DFT results

Task: estimate the r²SCAN result for a Ga atom (neighbours O at 1.83, 1.85 and 1.86 Å; H at 1.69 Å; nearest metal In at 2.97 Å; 1.69 Å from the defect) at an O vacancy holding two H (charge +2; as one H on metal and a hydroxyl; the missing O was bonded to 2 In, 1 Ga and 1 Zn; nearest metals Ga at 1.9 Å, In at 2.2 Å, In at 2.6 Å, Zn at 2.6 Å and Zn at 3.5 Å) in reduced-density amorphous InGaZnO₄ (ρ = 4.75 g cm⁻³) (remark: not checked against measurements; a learned potential made the glass; without the cell's charged background, about 0.2 eV higher per unit of positive charge; with the core hole its sign may differ).
Answer: initial-state Ga 1s binding-energy shift (relative to its element's mean in the defect-free film) 0.65 eV and initial-state Ga 1s binding-energy shift (relative to the same atom without the defect) 0.43 eV